First-principles data

Task: estimate the r2SCAN+rVV10 result for a Cl atom (bonded to Zr, and to Hf of the surface; one of 2 alike) of intact adsorbed ZrCl4 on bare, unpassivated (001) surface of the monoclinic polymorph of HfO2 (θ = 0.95 nm⁻²) (remark: the surface is metastable, as it has a lower form; partly dissociated, with a bond stretched by over 18%; a bond of the surface opens).
Answer: r(Cl-Zr) 2.63 Å, adsorbate–surface Cl–Hf bond length 2.55 Å and height h above the top non-H atom of the adsorbate-free slab 1.9 Å

Q: What does r2SCAN+rVV10 give for a Cl atom (bonded to Zr of the surface; one of 2 alike) of reacted PCl3 (split into ClP (on O) and 2 × Cl (on Zr)) on hydroxylated m-ZrO2(-111) at a bridging OH coverage of 4.5 nm⁻² (θ = 0.75 nm⁻²) (remark: other products may be lower)?
A: The adsorbate–surface Cl–Zr bond length is 2.62 Å and the height h above the top non-H atom of the adsorbate-free slab is 1.0 Å.